First-principles data

PET-OMat-S (machine-learned potential) predicts that PbFe2HfO6 (space group R3) has a lowest optical phonon at the zone centre (negative if imaginary) of 76.78 cm⁻¹. PET-OMat-S+D3(BJ) (machine-learned potential) predicts that NbTa2SbO10 (space group #25) has a lowest optical phonon at the zone centre (negative if imaginary) of 41.59 cm⁻¹. GFN1-xTB (tight binding) gives SnSiGe2 (space group #115) a lowest optical phonon at the zone centre (negative if imaginary) of 49.11 cm⁻¹. PET-OMat-S (machine-learned potential) predicts that an isolated sheet of TiCdCl6 (strained +0.8% along both in-plane axes) has a lowest optical phonon at the zone centre (negative if imaginary) of 34.29 cm⁻¹. MACE-MPA-0 (machine-learned potential) gives Mo3WN4 (space group #187) a lowest optical phonon at the zone centre (negative if imaginary) of 102.9 cm⁻¹. SevenNet-0 (machine-learned potential) predicts that CeOTe (space group F-43m) has a lowest optical phonon at the zone centre (negative if imaginary) of -200.6 cm⁻¹. GGA-PBEsol predicts that calcium titanate (space group #99) has a lowest optical phonon at the zone centre (negative if imaginary) of 138.8 cm⁻¹, a mean electronic relative permittivity of 5.436, a long-wavelength refractive index (mean over directions) of 2.332 and a birefringence (extraordinary less ordinary index) of -0.134. As measured, CaTiO3 (Pnma) has an electronic permittivity of 6 (from n squared). As measured, CaTiO3 (perovskite, Pnma) has a size of the birefringence of 0.017 (at 589 nm). As measured, CaTiO3 (perovskite, optically isometric) has a refractive index of 2.38 (at 589 nm, stabilised by a few per cent calcium aluminate in solid solution). SevenNet-0+D3(BJ) (machine-learned potential) gives SnSi3O8 (space group #143) a lowest optical phonon at the zone centre (negative if imaginary) of -55.70 cm⁻¹. SevenNet-l3i5 (machine-learned potential) gives HfZrVN3 (space group P3m1) a lowest optical phonon at the zone centre (negative if imaginary) of 100.3 cm⁻¹. GGA-PBE predicts that LiRuCd2 (space group Fm-3m) has a lowest optical phonon at the zone centre (negative if imaginary) of 129.3 cm⁻¹. GFN1-xTB (tight binding) gives SnSi3Ge4 (space group #25) ((001) biaxial strain, ε = -1%) a lowest optical phonon at the zone centre (negative if imaginary) of 45.06 cm⁻¹. GGA-PBE gives LiCd2Ge (space group #216) a lowest optical phonon at the zone centre (negative if imaginary) of 90.77 cm⁻¹. GFN1-xTB (tight binding) predicts that GaB5N5P (space group #156) has a lowest optical phonon at the zone centre (negative if imaginary) of 109.0 cm⁻¹. GGA-PBEsol predicts that sodium hexafluorobismuthate (space group #225) (remark: doubtful) has a lowest optical phonon at the zone centre (negative if imaginary) of -30.99 cm⁻¹. GGA-PBEsol gives rock-salt HfN (space group Fm-3m) (-0.5% biaxial strain in the (001) plane) a lowest optical phonon at the zone centre (negative if imaginary) of 506.0 cm⁻¹. GFN1-xTB (tight binding) predicts that Ga2PAs (space group #160) (in the In2PAs lattice) has a lowest optical phonon at the zone centre (negative if imaginary) of 65.91 cm⁻¹. GGA-PBEsol gives CSiO4 (space group #4) a lowest optical phonon at the zone centre (negative if imaginary) of 128.1 cm⁻¹. MACE-MPA-0 (machine-learned potential) predicts that wurtzite BeO (space group P63mc) (+0.8% biaxial strain in the (10-10) plane) has a lowest optical phonon at the zone centre (negative if imaginary) of 302.7 cm⁻¹. MACE-MPA-0+D3(BJ) (machine-learned potential) predicts that BiScO2Te (space group #107) has a lowest optical phonon at the zone centre (negative if imaginary) of 66.59 cm⁻¹. GGA-PBEsol gives nickel monosilicide (space group #65) (in the TiSi lattice) a lowest optical phonon at the zone centre (negative if imaginary) of -136.5 cm⁻¹. r²SCAN predicts that Al2CuInO4 (space group #187) has a lowest optical phonon at the zone centre (negative if imaginary) of 61.89 cm⁻¹. DFT-LDA predicts that HfSSe (space group #156) ((0001) in-plane biaxial strain of +1.5%, no out-of-plane cell relaxation) has a lowest optical phonon at the zone centre (negative if imaginary) of 109.4 cm⁻¹. MACE-MPA-0 (machine-learned potential) predicts that HfSiN2O (space group Cc) has a lowest optical phonon at the zone centre (negative if imaginary) of 112.2 cm⁻¹. GGA-PBE gives La2ZnP2Te (space group #187) ((0001) biaxial strain, ε = +0.75%) a lowest optical phonon at the zone centre (negative if imaginary) of 35.10 cm⁻¹. PET-OMAD-S (machine-learned potential) gives BiSbSe3 (space group #71) a lowest optical phonon at the zone centre (negative if imaginary) of -51.15 cm⁻¹. PET-OMat-S (machine-learned potential) predicts that Al8Ni4Co3Rh (space group #123) has a lowest optical phonon at the zone centre (negative if imaginary) of 60.17 cm⁻¹. PET-MAD-S 1.6 (machine-learned potential) gives nickel disilicide (space group #225) (under 1.5 GPa) a lowest optical phonon at the zone centre (negative if imaginary) of 330.0 cm⁻¹. MACE-MPA-0 (machine-learned potential) gives Ta2LuAlO8 (space group #3) a lowest optical phonon at the zone centre (negative if imaginary) of 84.63 cm⁻¹. r2SCAN+D3(BJ) predicts that SnAl2CdO6 (space group #164) ((0001) biaxial strain, ε = +0.75%) has a lowest optical phonon at the zone centre (negative if imaginary) of 57.64 cm⁻¹. GGA-PBEsol predicts that Al4AsSb3 (space group #121) ((001) in-plane biaxial strain of +2.4%, no out-of-plane cell relaxation) has a lowest optical phonon at the zone centre (negative if imaginary) of 72.39 cm⁻¹. PET-OMat-S (machine-learned potential) gives NiRuGe4 (space group #166) a lowest optical phonon at the zone centre (negative if imaginary) of 59.14 cm⁻¹. GGA-PBEsol predicts that rutile-type zirconia ((001) biaxial strain, ε = +1%) has a lowest optical phonon at the zone centre (negative if imaginary) of 121.4 cm⁻¹, a mean electronic relative permittivity of 5.133, a long-wavelength refractive index (mean over directions) of 2.266 and a birefringence (extraordinary less ordinary index) of 0.144. When unstrained ZrO2 (phase not stated) is measured, the electronic permittivity is 4.8 (from refractive index squared), the refractive index is 2.19 (average index) and the size of the birefringence is 0.07.